DFT results

- single Mg adatom at an A step (with a square microfacet) of Pt(111): transition-state theory on RPBE with PBEsol's prefactor (remark: the same calculation in r2SCAN+rVV10 missed its lab check on barriers) terrace site-to-site jump frequency per path at 25 °C 3.3e+10 s⁻¹, terrace site-to-site jump frequency per path at 100 °C 8.3e+10 s⁻¹